| compound | space group | method | result |
|---|---|---|---|
| Ag2 Ba1 Cu1 O8 V2 | P-1, No. 2 | HSE06 | clamped-ion dielectric permittivity ε(∞) 4.23; optical refractive index 2.06; birefringence 0.050; reflectance in the transparent region below the gap 0.120; optical polarizability 23.7 Å³ per formula unit |
| Ba1 Mn1 S3 Sr1 | Pnma, No. 62 | r2SCAN+rVV10 and HSE06 | clamped-ion dielectric permittivity ε(∞) 4.82; ε0 − ε∞ 5.92; optical refractive index 2.20; birefringence 0.006; reflectance in the transparent region below the gap 0.140; optical polarizability 20.3 Å³ per formula unit |
| LiCuVO4 | Imma | HSE06 | clamped-ion dielectric permittivity ε(∞) 4.24; optical refractive index 2.06; birefringence 0.214; reflectance in the transparent region below the gap 0.120; optical polarizability 8.78 Å³ per formula unit |
| NaTiP2O7 | P21/c | r2SCAN+U and HSE06 | clamped-ion dielectric permittivity ε(∞) 2.75; ε0 − ε∞ 5.95; optical refractive index 1.66; birefringence 0.036; reflectance in the transparent region below the gap 0.061; optical polarizability 11.7 Å³ per formula unit |